silicon (100)-(2×1) surface with one NH2 group and one hydrogen atom per dimer and the groups lined up on one side of the row, band of the antisymmetric Si-C stretch of CH3 bonded to Si (mixed with the rock of CH3 bonded to Si; 2 modes per cell) at the reacting site after the step N-H* + SiMe3(NMe2) → N-SiMe3* + HNMe2, cell area 1.2 nm²; PBEsol (remark: the product may have lower forms); intensity-weighted ⟨ν̃_harm⟩ 672 cm⁻¹
gaseous B(CF3)Cl2, name: dichloro(trifluoromethyl)borane; CCSD(T)//ωB97X-D3(BJ) (remark: not checked against measurements); VEA 0.45 eV; electron affinity (adiabatic) 1.08 eV; vertical detachment energy of the anion 2.02 eV
beta-Si3N4, C on the N site neighboring C on the Si site (C_N–C_Si), charge 0, spin 1/2, on the N site with 3 Si at a mean 1.73 Å, about Cs symmetry, nucleus: Si with 3 N at 1.72 to 1.75 Å and 1 C at 1.86 Å, 1.86 Å from the atom with the most spin; HSE06 (remark: the isotropic part lacks core polarization); ²⁹Si isotropic hf coupling (A_xx + A_yy + A_zz)/3 41.1 MHz; axial spin-dipolar term b of the ²⁹Si A-tensor (A∥ = a_iso + 2b) -1.70 MHz
gaseous MoCl2(NH2), name: amidodichloromolybdenum; ωB97M-V//ωB97X-D3(BJ); lowest-energy spin multiplicity 4